Calculated properties

MoBe12 (I4/mmm, No. 139) / DFT (r2SCAN) / ρ × λ (worst axis): 28.8 ×10⁻¹⁶ Ω m²
B19 MoRh (Pmma) / DFT (r2SCAN) / ρ × λ (worst axis): 7.40 ×10⁻¹⁶ Ω m²
YScNi2 (P4/mmm) / DFT (r2SCAN) / ρ × λ (worst axis): 8.74 ×10⁻¹⁶ Ω m²
ordered Hf1.5Zr0.5Ni (Cmcm, No. 63) / DFT (r2SCAN) / ρ × λ (worst axis): 30.4 ×10⁻¹⁶ Ω m²
MoCo2B4 (Immm, No. 71) / DFT (r2SCAN) / ρ × λ (worst axis): 22.0 ×10⁻¹⁶ Ω m²
Mg3Pt2 (P-3m1) / DFT (r2SCAN) / ρ × λ (worst axis): 13.3 ×10⁻¹⁶ Ω m²
VCoNi2 (Amm2, No. 38) / DFT (r2SCAN) / ρ × λ (worst axis): 27.8 ×10⁻¹⁶ Ω m²
AsTe3 (Cmmm, No. 65) / r²SCAN+rVV10 / ρ × λ (worst axis): 8.06 ×10⁻¹⁶ Ω m²